{"compound": "BaAgSb(10-10)/ZnF2(100)", "method": "r2SCAN+rVV10 with HSE06 band edges", "barrier height for holes going from BaAgSb to ZnF2 [eV]": 6.07, "barrier height for electrons going from ZnF2 to BaAgSb [eV]": 0.27}
{"compound": "AgAlTe2(110)/InAs(110)", "method": "r2SCAN+rVV10 with dielectric-dependent hybrid r2SCAN band edges", "remark": "not checked against measurements", "barrier height for holes going from AgAlTe2 to InAs [eV]": -0.31, "barrier height for electrons going from InAs to AgAlTe2 [eV]": 1.68}
{"compound": "CdSiAs2(101)/CuInSe2(101)", "method": "r2SCAN+rVV10 with HSE06 band edges", "remark": "this method missed its lab check", "barrier height for holes going from CdSiAs2 to CuInSe2 [eV]": 0.41, "barrier height for electrons going from CuInSe2 to CdSiAs2 [eV]": 1.12}
{"compound": "interface between Pb(111) and Ta-terminated Ta2AlC(0001) (211 MAX type)", "method": "r2SCAN+rVV10", "work of interfacial separation per unit area [J/m²]": 2.69, "min(W_sep, 2γ_metal) [J/m²]": 0.93, "contact angle [deg]": 0, "interface distance d_int [Å]": 2.52}
{"compound": "LaGe/Cd2SeTe(001) contact", "method": "r²SCAN", "γ_int [J/m²]": -0.94}
{"compound": "crystalline W3Mg on amorphous ZrO2", "method": "r²SCAN", "remark": "a learned potential made the glass; this method failed its lab check", "effective workfunction Φ_eff [eV]": 3.791}
{"compound": "interface between Cu3Au(111) and Ta2O5(110) (B-type pentoxide type)", "method": "r2SCAN+rVV10", "remark": "this method failed a lab check: a work of adhesion's change between two substrates", "work of interfacial separation per unit area [J/m²]": 0.99, "min(W_sep, 2γ_metal) [J/m²]": 0.99, "contact angle [deg]": 113}
{"compound": "cubic C(100) contacted by HfH2(101)", "method": "r2SCAN+rVV10 with HSE06 band edges", "remark": "this method failed a lab check: a barrier's change between two metals on one substrate", "n-type Schottky barrier [eV]": 4.54, "p-type Schottky barrier [eV]": 0.77}
{"compound": "Ni3Au on an a-Al2O3 substrate", "method": "r²SCAN", "remark": "a learned potential made the glass", "metal work function after separation from the dielectric [eV]": 4.706, "work of adhesion Wad for rigid separation [J/m²]": 0.852}
{"compound": "Nb(100) covered by MgF2(100)", "method": "r2SCAN+rVV10", "remark": "this method missed its lab check", "electronic contribution to the film's out-of-plane dielectric constant": 1.96}
{"compound": "Pnma PrScO3(001) on Pbcm TlF(001)", "method": "r2SCAN+rVV10 with HSE06 band edges", "remark": "4f levels left out", "barrier height for holes going from PrScO3 to TlF [eV]": 0.02, "barrier height for electrons going from TlF to PrScO3 [eV]": 2.59}
{"compound": "trigonal SiO2(10-10) contacted by Ta5Ge3(101)", "method": "r2SCAN+rVV10 with HSE06 band edges", "remark": "this method failed a lab check: a barrier's change between two metals on one substrate", "n-type Schottky barrier [eV]": 3.38, "p-type Schottky barrier [eV]": 4.48}